Calculated properties

crystal & case & theory & remark & net Mo growth per cycle (400 °C) [atoms/nm²] & net Si growth per cycle (400 °C) [atoms/nm²] \\
\hline
thermal ALD of MoSi2 on Mo/Si-terminated tetragonal MoSi2(110) from Mo(CO)6, then Si2Cl6, then H2 & doses: 10 Pa for 2 s then 100 Pa for 10 s then 100 Pa for 10 s, with 5 s purges & a mean-field microkinetic model on rev-vdW-DF2 (worse than guessing on published processes) & this model missed its lab check; growth from the precursor alone may be false; the model has no sink for the precursor's carbon, so any that stays limits growth; some by-products' volatility is assumed; unlimited, CVD-like growth from an endless supply of gas, with solid C favoured; the amount may depend on the film's assumed reach; the precursor alone deposits more if its residues can form a compound & 71 & 140 \\